optB88-vdW predicts that Ba4Cu2Au in P-1 (C2/m ordering) has an electronic density of states near the Fermi level (within about 0.4 eV) of 0.667 states/eV per atom. HSE06+D3(BJ) predicts that C4O6 in P21/c has a computed bandgap of 4.9 eV. vdW-DF2 predicts that NaLiRu2Se6 in C2 (remark: doubtful: it includes the strain energy of another functional's geometry) has an E_form of -0.4 eV atom⁻¹. MACE-MPA-0 (machine-learned potential) gives SrHfN2O8 in P-3 (remark: without LO-TO splitting) a maximum zone-center phonon frequency (no LO-TO splitting) of 966 cm⁻¹. optPBE-vdW gives Y3MnAl3Sn2 in P-62m a computed bandgap of 0.0 eV. PBE0 predicts that Cs2PbCl4 in C2/m has a computed bandgap of 4.9 eV. r²SCAN predicts that SrLa3Mg4 in Cmmm has a volume per atom of 33 Å³ per atom. HSE06 gives Ni in Pm-3n a magnetic moment per atom of 1.0 μ_B/atom. Experimentally, Ni (fcc, Fm-3m) has a saturation moment per atom of 0.6 μB.